* BP (F-43m) with 6.25% of the B atoms replaced by Ge (2.7×10²¹ cm⁻³), periodic neutral impurities, r2SCAN lattice of the undoped host, spin-orbit coupling neglected: TASK on r2SCAN geometries (remark: the same calculation in HSE06 missed its lab check) calculated electron-induced band gap change in the pristine host (jellium model, equal carrier density) -0.038 eV, optical mass of the pristine host at the same free-electron density with compensating jellium 0.416 m_0, bare plasma energy of the jellium-doped host at the same electron density 2.98 eV